crystal & space group & functional & volume [Å³/atom] \\
\hline
Li$_{4}$SrPt & Pmma, No. 51 & r2SCAN & 22 \\
SbAsS$_{3}$ & Pnma, No. 62 & HSE06+D3 & 22 \\
BaCdAsF & P4/nmm & r2SCAN+rVV10 & 23 \\
LaCdO & P4/nmm & r2SCAN & 23 \\